DFT results

Ti6MoCo5 (space group P4/mmm)
functional: DFT-r2SCAN
density: 6.82 g/cm³
energy above competing phases: 22 meV/atom
cohesive energy: 5.12 eV/atom
states at Fermi level: 0.67 per eV per atom

double perovskite calcium magnesium tungstate
functional: DFT-r2SCAN
density: 5.52 g/cm³
energy above competing phases: -22 meV/atom
cohesive energy: 6.10 eV/atom

lead silicofluoride (PbSiF6) (space group R-3m)
functional: DFT-r2SCAN
density: 6.01 g/cm³
energy above competing phases: -54 meV/atom
cohesive energy: 4.75 eV/atom

Co2CuGe2 (space group Pmma)
functional: DFT-r2SCAN
density: 8.63 g/cm³
energy above competing phases: 24 meV/atom
cohesive energy: 4.27 eV/atom
states at Fermi level: 0.41 per eV per atom

V4C3 (space group Cmmm)
functional: DFT-r2SCAN
density: 5.77 g/cm³
energy above competing phases: 64 meV/atom
cohesive energy: 6.51 eV/atom
states at Fermi level: 0.61 per eV per atom

Hf3GeC2 (space group P6_3/mmc)
functional: DFT-r2SCAN
density: 11.87 g/cm³
energy above competing phases: -8 meV/atom
cohesive energy: 7.35 eV/atom
states at Fermi level: 0.25 per eV per atom

half-Heusler LiMgSb
functional: DFT-r2SCAN
density: 3.51 g/cm³
energy above competing phases: 215 meV/atom
cohesive energy: 2.43 eV/atom

Mg2ZnS3 (space group Cc)
functional: DFT-r2SCAN
density: 2.69 g/cm³
energy above competing phases: 31 meV/atom
cohesive energy: 3.71 eV/atom

Li2Mg3Cl8 (space group R-3m)
functional: DFT-r2SCAN
density: 2.18 g/cm³
energy above competing phases: 24 meV/atom
cohesive energy: 3.55 eV/atom

Suzuki-type Li6MgBr8 (space group Fm-3m)
functional: DFT-r2SCAN
density: 3.55 g/cm³
energy above competing phases: 2 meV/atom
cohesive energy: 3.19 eV/atom

Ta2MnAl3 (space group R-3m)
functional: DFT-r2SCAN
density: 9.05 g/cm³
energy above competing phases: -38 meV/atom
cohesive energy: 5.35 eV/atom
states at Fermi level: 0.50 per eV per atom

Tb3Cu4Sn4 (space group Immm)
functional: r2SCAN+rVV10
density: 8.97 g/cm³
energy above competing phases: -23 meV/atom
states at Fermi level: 0.19 per eV per atom

PtAg2 (space group P-3m1)
functional: DFT-r2SCAN
density: 13.94 g/cm³
energy above competing phases: 0 meV/atom
cohesive energy: 3.86 eV/atom
states at Fermi level: 0.35 per eV per atom

Cr5Ga (space group P-3m1)
functional: DFT-r2SCAN
density: 6.89 g/cm³
energy above competing phases: 13 meV/atom
cohesive energy: 3.42 eV/atom
states at Fermi level: 0.03 per eV per atom

TiV15O24 (space group P1)
functional: r2SCAN+U
density: 4.88 g/cm³
energy above competing phases: 6 meV/atom

AlTiNbO6 (space group P4_2nm)
functional: DFT-r2SCAN
density: 4.72 g/cm³
energy above competing phases: 36 meV/atom
cohesive energy: 6.65 eV/atom

Rb2In2As2O (space group C2/m)
functional: r2SCAN+rVV10
density: 4.98 g/cm³
energy above competing phases: -20 meV/atom
cohesive energy: 3.20 eV/atom

ZnBeO2 (space group Pmc2_1)
functional: DFT-r2SCAN
density: 4.87 g/cm³
energy above competing phases: 60 meV/atom
cohesive energy: 4.98 eV/atom

diamond-cubic Ge (space group Fd-3m)
functional: r2SCAN+rVV10
density: 5.34 g/cm³
cohesive energy: 4.06 eV/atom
measured: density 5.32 g/cm³ (fcc, 293 K), cohesive energy 3.85 eV per atom (experimental)

MgIn2GeN4 (space group Pc)
functional: DFT-r2SCAN
density: 5.87 g/cm³
energy above competing phases: 12 meV/atom
cohesive energy: 4.10 eV/atom

Cu2HgGeSe2S2 (space group Fmm2)
functional: DFT-r2SCAN
density: 6.01 g/cm³
cohesive energy: 3.22 eV/atom

CaPdBi (space group Pnma)
functional: DFT-r2SCAN
density: 8.14 g/cm³
energy above competing phases: -55 meV/atom
cohesive energy: 3.64 eV/atom
states at Fermi level: 0.49 per eV per atom

Sb8S3 (space group R-3m)
functional: r2SCAN+rVV10
density: 5.80 g/cm³
energy above competing phases: 59 meV/atom
cohesive energy: 2.96 eV/atom
states at Fermi level: 0.05 per eV per atom

Ba2Cu2O5 (space group Pna2_1)
functional: r2SCAN+U+rVV10
density: 5.49 g/cm³
energy above competing phases: 47 meV/atom

NbV2P (space group Cmcm)
functional: DFT-r2SCAN
density: 6.70 g/cm³
energy above competing phases: -33 meV/atom
cohesive energy: 5.56 eV/atom
states at Fermi level: 0.50 per eV per atom

In2AlP3 (space group I-4m2)
functional: DFT-r2SCAN
density: 4.06 g/cm³
energy above competing phases: 15 meV/atom
cohesive energy: 3.58 eV/atom

CsYBeTe3 (space group Cmcm)
functional: r2SCAN+rVV10
density: 4.90 g/cm³
energy above competing phases: 24 meV/atom
cohesive energy: 4.00 eV/atom

Ti3MoB4 (space group Pm)
functional: DFT-r2SCAN
density: 5.65 g/cm³
states at Fermi level: 0.399 per eV per atom

Zn4BeS5 (space group I-4)
functional: DFT-r2SCAN
density: 3.89 g/cm³
energy above competing phases: 9 meV/atom
cohesive energy: 3.47 eV/atom

Pr2Fe2Si2C (space group C2/m)
functional: DFT-r2SCAN
density: 6.23 g/cm³
energy above competing phases: -27 meV/atom
states at Fermi level: 0.28 per eV per atom

GdNi2Ga (space group Pnma)
functional: DFT-r2SCAN
density: 8.86 g/cm³
energy above competing phases: 42 meV/atom
cohesive energy: 4.52 eV/atom
states at Fermi level: 0.59 per eV per atom

Sr3In2O5F2 (space group I4/mmm)
functional: DFT-r2SCAN
density: 5.47 g/cm³
energy above competing phases: 108 meV/atom
cohesive energy: 4.93 eV/atom